r2SCAN gives N₃PbZr₄ (P6₃/mmc, no. 194) an E_form of -1.52 eV/atom.
the study of doping limits (r2SCAN, against HSE06's band edges) predicts that GaO₃Sc (P6₃cm, no. 185) has a p-type dopability limit above the valence band edge of 1.31 eV and an n-type doping limit below the CBM of 0.21 eV.
r2SCAN+rVV10 predicts that ordered MgTe₀.₇₅Se₀.₂₅ (P4̄m2, no. 115) has a ρ of 3.70 g cm⁻³, a ΔE vs. competing phases of 19 meV atom⁻¹ and an E_coh per atom of 3.31 eV/atom.
r2SCAN+rVV10 gives Er₄GeTe₃ (Pm3̄m, no. 221) a ρ of 8.67 g cm⁻³ and a N(EF) of 0.305 per eV per atom.
r2SCAN+rVV10 gives the (101) surface of AgCuZnSnS4 (I-4) a surface energy of 0.58 J m-2.
r2SCAN gives the (100) surface of Ni2GaS3 (Pnma) a surface energy of 0.52 J m-2.
the study of doping limits (r2SCAN, against HSE06's band edges) predicts that CuPS (Pnma) has an n-type doping limit below the CBM of -0.20 eV, a p-type dopability limit above the valence band edge of -1.56 eV and a lower of the two doping limits, each measured into the gap from its band edge of -1.56 eV.
r2SCAN gives Fe₄GaV₃ (R3̄m, no. 166) a maximum local magnetic moment of 2.54 Bohr magnetons, a magnetization of 0.57 T and an absolute spin polarisation at the Fermi level of 6 %.
derived from HSE06, and from the study of doping limits (r2SCAN, against HSE06's band edges) predicts that chalcopyrite copper indium telluride has an energy difference between the n-type and p-type doping limits of 1.06 eV.
r2SCAN gives a dilute Mo solute in CoGe2 (Cmce) a Mo solution enthalpy of -0.09 eV, a ΔH_sol(Mo) at saturation of 0.34 eV and a misfit volume of Mo of 0.6 Å^3.
r2SCAN+rVV10 predicts that LaNi₄Pt (Cmmm, no. 65) has an average vacancy-set energy of 1.56 eV.
r2SCAN gives the (102) surface of Cu2HgSnTe4 (I-42m) (remark: on (102), O next to Sn, H to Te) a r²SCAN barrier height Eb for dissociative chemisorption of gaseous H₂O of 0.36 eV, a r²SCAN barrier height ΔE‡ for dissociating adsorbed H₂O of 1.03 eV, an energy of the H₂O dissociation transition state with the r2SCAN functional of 0.361 eV and an EFS(H₂O dissociation, adjacent fragments, r²SCAN) of 0.09 eV.
r2SCAN predicts that the (30-1) surface of Fe7Ni3 (C2/m) has a surface energy of 2.31 J m-2.
PBEsol gives C₂NbZr (R3̄m, no. 166) a mean atomic volume of 11.8 Å3/atom.
Experimentally, CoFe2O4 (Fd-3m) has a formation enthalpy of -1088.7 kJ/mol (cubic, 298 K). r2SCAN+U gives spinel CoFe2O4 (Fd-3m) an E_form of -1.59 eV/atom.
r2SCAN gives spinel MgSc2Se4 (Fd-3m) a mean atomic volume of 24.9 Å3/atom.
r2SCAN predicts that Al₂S₂Te (I4₁md, no. 109) has a B0 of 31 GPa.
r2SCAN gives Al₂InN₃ (P6₃mc, no. 186) a ρ of 4.84 g cm⁻³, a ΔE vs. competing phases of 115 meV atom⁻¹ and an E_coh per atom of 5.00 eV/atom.
r2SCAN gives MoTa₈ (I4/mmm, no. 139) an elongation of the equilibrium morphology of 1.01, a flatness of the equilibrium crystal shape of 1, a mean specific surface energy of the Wulff polyhedron of 2.68 J m-2, a formation energy of a 5 nm nanoparticle of 0.329 eV/atom and an equilibrium morphology sphericity of 0.96.
r2SCAN, against HSE06's band edges predicts that the Cu_Ge defect in BeGe₂N₄Zn (I4̄, no. 82) has a donor transition level below the conduction band minimum of 3.05 eV, an energy of the defect's acceptor level (E_VBM = 0) of 1.41 eV and a deepest defect level measured from the nearest band edge of 1.41 eV.
the study of adsorption in HSE06+D4 (starting from r2SCAN+rVV10's structures) gives the (001) surface of AgIn3Sb2Te2 (P-4m2) (remark: at this coverage) an energy of adsorption of hydrogen from D4-corrected HSE06 of 1.72 eV.
r2SCAN predicts that ordered Hf₀.₈Zr₀.₂C (I4/m, no. 87) has a total magnetic moment per atom of 0.00 μB per atom.
r2SCAN predicts that GeMn₅Si₂ (Amm2, no. 38) has a minimum swap energy ΔE_swap over pairs of unlike atoms of -0.07 eV.
r2SCAN+rVV10 predicts that the (301̄) S₂Zr₅ surface (C2/c, no. 15) has an electron work function of 3.56 eV.